Simulation summary

Formula, Space group, Method, Remark, Result
ScTiMo4, "F-43m, #216", DFT-r2SCAN, -, e-ph coupling constant 0.376; electronic MFP λe (T = 300 K) 6.278 nm
CoSnSi, "F-43m, #216", DFT-PBEsol, doubtful: two programs disagree under PBEsol, e-ph coupling constant 0.540